First-principles data

[r²SCAN+rVV10] cubic TaN(100) from a bare start, with 7.8 N per nm² substituted, each by 3 F, removal of one surface atom as TaF5(g), simulation cell with a 0.77 nm² cross-section parallel to the surface (remark: not checked against measurements; a rebuilt layer, which a real surface needn't reach; an upper bound; r2SCAN+rVV10's magnetism here may be an artefact; the slab may be too thin; the starting surface has a lower form): E_removal (easiest site found, any ligands from the surface) = 6.03 eV
[HSE06//r²SCAN+rVV10] initially bare Si(111), with adatoms and rest atoms (2×2), after adsorbing 5.2 Cl per nm², removal of one surface atom as SiCl4(g), 1.53 nm² cell (remark: not checked against measurements; a rebuilt layer, which a real surface needn't reach; an upper bound): E_removal (easiest site found, any ligands from the surface) = 4.80 eV
[HSE06//r²SCAN+rVV10] Br-covered GaAs(110) at a coverage of 8.9 Br atoms/nm², starting from the clean surface, removal of one surface atom as GaBr3(g), simulation cell with a 1.35 nm² cross-section parallel to the surface (remark: not checked against measurements; a rebuilt layer, which a real surface needn't reach; an upper bound): E_removal (easiest site found, any ligands from the surface) = 0.24 eV
[RPBE//r²SCAN+rVV10] initially bare anatase TiO2(001), after adsorbing 7.0 HF per nm², removal of one surface atom as TiF4(g), 1.28 nm² cell (remark: not checked against measurements; a rebuilt layer, which a real surface needn't reach; an upper bound; the starting surface has a lower form): E_removal (easiest site found, any ligands from the surface) = 1.81 eV
[RPBE//r²SCAN+rVV10] initially bare InP(110), after adsorbing 8.2 O per nm², removal of one surface atom as PO(g), 1.47 nm² cell (remark: not checked against measurements; a rebuilt layer, which a real surface needn't reach; an upper bound): E_removal (easiest site found, any ligands from the surface) = 4.04 eV
[rev-vdW-DF2//r²SCAN+rVV10] H-terminated 4H-SiC(0001) (one H per top Si) with 1.0 H per nm² replaced by Cl, removal of one surface atom as SiCl(g), simulation cell with a 0.98 nm² cross-section parallel to the surface (remark: not checked against measurements; an upper bound; on the hexagonally stacked one of this polytype's two terraces): E_removal (easiest site found, any ligands from the surface) = 9.25 eV
[r²SCAN+rVV10] I-covered ZrN(100) at a coverage of 4.8 I atoms/nm², starting from the clean surface, removal of one surface atom as ZrI(g), simulation cell with a 0.84 nm² cross-section parallel to the surface (remark: not checked against measurements; an upper bound): E_removal (easiest site found, any ligands from the surface) = 8.47 eV
[RPBE//r²SCAN+rVV10] AlN(0001), with three F for every four top Al atoms, after replacing 6.0 N per nm² by 3 F each, removal of one surface atom as AlF3(g), 1.00 nm² cell (remark: not checked against measurements; a rebuilt layer, which a real surface needn't reach; an upper bound; the polar slab has an unscreened field): E_removal (easiest site found, any ligands from the surface) = 1.02 eV
[RPBE//r²SCAN+rVV10] initially bare Pd(111), after adsorbing 15.3 F per nm², removal of one surface atom as Pd(g), 0.79 nm² cell (remark: not checked against measurements; a rebuilt layer, which a real surface needn't reach; an upper bound; its electronic state is in doubt; r2SCAN+rVV10's magnetism here may be an artefact): E_removal (easiest site found, any ligands from the surface) = 3.01 eV
[r²SCAN+rVV10] Ge(100)-(2×1) whose dimer atoms each bear one Cl, after 3.1 O per nm² have adsorbed, removal of one surface atom as GeO(g), simulation cell with a 1.28 nm² cross-section parallel to the surface (remark: not checked against measurements; a rebuilt layer, which a real surface needn't reach; an upper bound): E_removal (easiest site found, any ligands from the surface) = 3.42 eV
[r²SCAN+rVV10] HF-exposed hydroxylated m-ZrO2(001) (starting surface 7.5 bridging OH/nm², HF uptake 5.6 per nm²), removal of one surface atom as H2O(g), simulation cell with a 1.07 nm² cross-section parallel to the surface (remark: not checked against measurements; a lower structure may exist; a rebuilt layer, which a real surface needn't reach; an upper bound): E_removal (easiest site found, any ligands from the surface) = 1.16 eV
[rev-vdW-DF2//r²SCAN+rVV10] bare SrO-terminated tetragonal SrTiO3(001) after adsorption of 7.4 HF per nm², removal of one surface atom as SrF2(g), simulation cell with a 1.21 nm² cross-section parallel to the surface (remark: not checked against measurements; a rebuilt layer, which a real surface needn't reach; an upper bound): E_removal (easiest site found, any ligands from the surface) = 4.10 eV
[RPBE//r²SCAN+rVV10] clean Ir(100) surface after uptake of 13.6 Cl atoms/nm², removal of one surface atom as IrCl(g), simulation cell with a 1.18 nm² cross-section parallel to the surface (remark: not checked against measurements; a rebuilt layer, which a real surface needn't reach; an upper bound): E_removal (easiest site found, any ligands from the surface) = 4.53 eV
[r²SCAN+rVV10] initially bare diamond(100), with symmetric dimers (2×1), after adsorbing 1.0 HCl per nm², removal of one surface atom as CCl(g), 1.01 nm² cell (remark: not checked against measurements; an upper bound; its electronic state is in doubt; r2SCAN+rVV10's magnetism here may be an artefact): E_removal (easiest site found, any ligands from the surface) = 8.49 eV
[HSE06//r²SCAN+rVV10] originally pristine α-quartz SiO2(0001) siloxane surface that has adsorbed 4.9 HF per square nanometer, removal of one surface atom as SiF4(g), simulation cell with a 1.44 nm² cross-section parallel to the surface (remark: not checked against measurements; a rebuilt layer, which a real surface needn't reach; an upper bound): E_removal (easiest site found, any ligands from the surface) = 6.21 eV
[rev-vdW-DF2//r²SCAN+rVV10] bare Mo(211) surface, removal of one surface atom as Mo(g), simulation cell with a 0.97 nm² cross-section parallel to the surface (remark: not checked against measurements; an upper bound; its electronic state is in doubt; r2SCAN+rVV10's magnetism here may be an artefact): E_removal (easiest site found, any ligands from the surface) = 7.65 eV
[r²SCAN+rVV10] C54-type TiSi2(001), clean and reconstructed, after Br adsorption at 11.5 nm⁻², removal of one surface atom as TiBr4(g), simulation cell with a 1.57 nm² cross-section parallel to the surface (remark: not checked against measurements; a rebuilt layer, which a real surface needn't reach; an upper bound): E_removal (easiest site found, any ligands from the surface) = 0.46 eV
[HSE06//r²SCAN+rVV10] Cl-covered In0.5Ga0.5As(110) at a coverage of 5.5 Cl atoms/nm², starting from the clean surface, removal of one surface atom as GaCl3(g), simulation cell with a 1.46 nm² cross-section parallel to the surface (remark: not checked against measurements; a rebuilt layer, which a real surface needn't reach; an upper bound; the alloy is an ordered stand-in): E_removal (easiest site found, any ligands from the surface) = 1.78 eV
[r²SCAN+rVV10] O-substituted NbN(100) (5.2 N per nm² replaced, starting from the bare surface), removal of one surface atom as NbO(g), simulation cell with a 0.78 nm² cross-section parallel to the surface (remark: not checked against measurements; an upper bound; the slab may be too thin): E_removal (easiest site found, any ligands from the surface) = 7.41 eV
[r²SCAN+rVV10] GaN(10-10) (one OH per top Ga, one H per top N) after HCl adsorption of 8.1 nm⁻², removal of one surface atom as NH3(g), simulation cell with a 0.99 nm² cross-section parallel to the surface (remark: not checked against measurements; a rebuilt layer, which a real surface needn't reach; an upper bound): E_removal (easiest site found, any ligands from the surface) = 3.04 eV
[r²SCAN+rVV10] I-covered TiN(100) at a coverage of 5.6 I atoms/nm², starting from the clean surface, removal of one surface atom as TiI(g), simulation cell with a 0.71 nm² cross-section parallel to the surface (remark: not checked against measurements; an upper bound): E_removal (easiest site found, any ligands from the surface) = 7.82 eV
[rev-vdW-DF2//r²SCAN+rVV10] clean Au(111) surface after uptake of 4.6 Cl atoms/nm², removal of one surface atom as AuCl(g), simulation cell with a 0.87 nm² cross-section parallel to the surface (remark: not checked against measurements; an upper bound): E_removal (easiest site found, any ligands from the surface) = 3.06 eV